Computed values

NaZnBiSb (I4/mmm, No. 139) was studied in r2SCAN+SOC (remark: doubtful: it includes the strain energy of another functional's geometry), where its E_form equals -0.20 eV/atom.
PbBeSTe (I-4m2, No. 119) was studied in DFT (PBEsol), where its E_form equals -0.10 eV/atom.
VCr5 (Cmmm, No. 65) was studied in hybrid DFT (HSE06), where its calculated E_g equals 0.00 eV.
HgZnSSe (R3m, No. 160) ((0001) plane strained biaxially by +3%) was studied in DFT (LDA), where its calculated E_g equals 0.00 eV.
Within DFT (r2SCAN), K3NaAu2As2 (Pm, No. 6) (at a pressure of 2 GPa) is found to have a V/N of 26.1 Å³/atom.
ZrSnPtS6 (P3m1, No. 156) (+1% biaxial strain parallel to (0001), zero out-of-plane strain) was studied in HSE06+D3, where its mean NN distance equals 2.502 angstrom, its distance from tin to the closest atom in its first coordination shell equals 2.555 angstrom and its longest Sn–neighbour distance in the first coordination sphere equals 2.556 angstrom.
C5H10CdN4O4S2 (P2_12_12_1, No. 19) (at a pressure of 4 GPa) was studied in HSE06+D3(BJ), where its calculated lowest direct band-gap energy E_dir equals 5.317 eV.
Within SevenNet-0 (machine-learned potential), CaTi2O5 (P-1) is found to have a V/N of 12.8 Å³/atom.